Calculated properties

According to PBEsol, infinite-layer SrCuO2 [P4/mmm] (+0.8% biaxial strain in the (001) plane) has a DOS near EF (about ±0.2 eV) of 0.183 states/eV per atom, an average Fermi velocity of 6.630 10⁵ m/s, an energy difference ΔE with respect to the unstrained lattice of 1.718 meV atom⁻¹ and a ⟨σ∥⟩ (tension positive) of 2.841 GPa.
According to HSE06, CuNb2Sb3 [P-4m2] (+1.5% uniaxial strain along [001], other dimensions held) has a DOS near EF (about ±0.2 eV) of 0.450 states/eV per atom, an energy difference ΔE with respect to the unstrained lattice of 3.639 meV atom⁻¹ and a uniaxial normal stress (compression negative) of 3.553 GPa.
At the r2SCAN level, Hf1 N4 Sc3 [#65] shows a DOS near EF (about ±0.2 eV) of 0.141 states/eV per atom.
According to WC, L12-ordered Au₃Cu (remark: doubtful) has a DOS near EF (about ±0.2 eV) of 0.323 states/eV per atom.
According to LDA, 3R-NbSe2 [R3m] has a DOS near EF (about ±0.2 eV) of 0.873 states/eV per atom and an average Fermi velocity of 2.677 10⁵ m/s.
According to PBEsol, Ge1 Si4 Sn3 [#3] (+1.2% axial strain in the [001] direction) has a DOS near EF (about ±0.2 eV) of 0.042 states/eV per atom, an energy difference ΔE with respect to the unstrained lattice of 0.844 meV atom⁻¹ and a uniaxial normal stress (compression negative) of 0.905 GPa.
At the LDA level, Mn1 Ni7 [#225] (-0.75% (001) biaxial strain) shows a DOS near EF (about ±0.2 eV) of 1.444 states/eV per atom, a spin polarization near the Fermi level of -45.52 % and a largest atomic spin magnetic moment of 3.016 μB.
According to LAK, At1 Hg1 [#216] (at the lattice parameters of AgAt) has a DOS near EF (about ±0.2 eV) of 0.579 states/eV per atom and an average Fermi velocity of 5.127 10⁵ m/s.
According to HSE06, Mo3 W5 [#229] (remark: doubtful) has a DOS near EF (about ±0.2 eV) of 0.369 states/eV per atom.
At the LDA level, In1 Pd3 [#221] shows a DOS near EF (about ±0.2 eV) of 0.809 states/eV per atom and an average Fermi velocity of 3.594 10⁵ m/s.
According to r2SCAN, La1 Os1 Si3 [#107] (-3% biaxial (001) strain at constant perpendicular cell length) has a DOS near EF (about ±0.2 eV) of 0.346 states/eV per atom, an energy difference ΔE with respect to the unstrained lattice of 30.37 meV atom⁻¹ and a ⟨σ∥⟩ (tension positive) of -9.498 GPa.
According to LDA, Cr7 Ge1 [#200] has a DOS near EF (about ±0.2 eV) of 0.950 states/eV per atom.
At the r2SCAN+SOC level, Au4 Ba2 Ga1 In2 Zn1 [#21] (-1% (001) biaxial strain) shows a DOS near EF (about ±0.2 eV) of 0.530 states/eV per atom, an energy difference ΔE with respect to the unstrained lattice of 0.819 meV atom⁻¹ and a ⟨σ∥⟩ (tension positive) of -0.492 GPa.
At the r2SCAN-L level, Hf2 In1 N1 [#166] shows a DOS near EF (about ±0.2 eV) of 0.373 states/eV per atom and an average Fermi velocity of 4.606 10⁵ m/s.
According to PBEsol, C2 Sn2 Ta3 Ti1 [#156] (remark: doubtful: the average over energy may be far from the value at the Fermi level itself, and can even change the other way) has a DOS near EF (about ±0.2 eV) of 0.493 states/eV per atom.
At the TPSS level, Nb2 Pt1 [#129] shows a DOS near EF (about ±0.2 eV) of 0.820 states/eV per atom.
At the PBEsol level, Al1 Ba2 Ca1 [#123] (at the lattice parameters of Sr₂CaAl) shows a DOS near EF (about ±0.2 eV) of 0.855 states/eV per atom, an isotropically averaged Drude plasma energy of 2.722 eV, an intraband plasma frequency ωp (E ∥ ab) of 3.092 eV, a ħω_p,c of 1.761 eV, a bulk resistivity × MFP, directional mean of 30.59 10⁻¹⁶ Ω m² and a ρ0λ within the basal plane of 23.92 10⁻¹⁶ Ω m².
According to optB88-vdW+SOC, Hf1 Mn1 Ru2 [#123] has a DOS near EF (about ±0.2 eV) of 0.545 states/eV per atom, a largest atomic spin magnetic moment of 3.228 μB and a largest magnitude of the atomic orbital moment μL of 0.040 μB.
At the SCAN level, As2 La1 Mg1 Ni2 [#164] shows a DOS near EF (about ±0.2 eV) of 0.477 states/eV per atom.
At the HSE06 level, Ni2 Si2 Ti1 [#139] shows a DOS near EF (about ±0.2 eV) of 0.516 states/eV per atom, a polycrystalline shear modulus in the Voigt-Reuss-Hill approximation of 60.39 GPa, an E_Hill of 163.2 GPa, an elastic stiffness constant C11 of 209.3 GPa, an elastic stiffness constant C12 of 154.8 GPa and an elastic stiffness constant C13 of 160.8 GPa.
According to rev-vdW-DF2, Ba1 Ga4 La1 [#191] has a DOS near EF (about ±0.2 eV) of 0.590 states/eV per atom.
At the HSE06 level, N1 Ru1 W1 [#74] shows a DOS near EF (about ±0.2 eV) of 0.340 states/eV per atom.
According to HSE06, V3Ni2 [I4/mmm] has a DOS near EF (about ±0.2 eV) of 0.630 states/eV per atom.
At the HSE06 level, TaAu [Cmme] shows a DOS near EF (about ±0.2 eV) of 0.562 states/eV per atom and an average Fermi velocity of 6.084 10⁵ m/s.